Calculated properties

Y6Sb5Se (space group C2/m), (131) surface by r²SCAN => WF 3.61 eV
β-DyAl3, (02-27)-oriented surface by PBEsol => WF 4.07 eV
Zr2CuAs (space group P2_1/m, monoclinic), (100)-oriented surface by r²SCAN => WF 4.13 eV
LaNiAs2 (space group I-4m2, tetragonal), (110)-oriented surface, NSP calculation by r²SCAN => WF 3.36 eV
Cu2Au3 (space group I4/mmm), (001) surface by r²SCAN => WF 4.92 eV
CaPd2Ge2 (space group I4/mmm, tetragonal), (103)-oriented surface by r²SCAN => WF 3.99 eV
NdMnSi (space group P4/nmm, tetragonal), (001)-oriented surface by r²SCAN => WF 2.60 eV
Y2Zn5Si (space group P2_1/m, monoclinic), (211)-oriented surface by r2SCAN+rVV10 => WF 3.97 eV
Zr3GeSi (space group Cmmm, orthorhombic), (021)-oriented surface by r²SCAN => WF 4.07 eV
TaNb4C4 (space group I4/m, tetragonal), (310)-oriented surface by r²SCAN => WF 3.71 eV
omega-Zr (space group P6/mmm), (30-31) surface by r²SCAN => WF 3.24 eV; vs experiment: Zr (phase not stated): work function 4.12 eV (Richardson value, thermionic emission)
Pt3Ga (space group P4/mbm), (201) surface by r²SCAN => WF 5.10 eV
PrNi4B (space group P6/mmm), (10-11) surface, no spin by RPBE => WF 3.37 eV
AgSn2Te3 (space group P-3m1, trigonal), (01-12)-oriented surface by r2SCAN+rVV10 => WF 4.68 eV
Ag2CdZn (space group P4/mmm, tetragonal), (103)-oriented surface by r²SCAN => WF 4.37 eV
La5Al2 (space group Ibam, orthorhombic), (112)-oriented surface by r²SCAN => WF 3.05 eV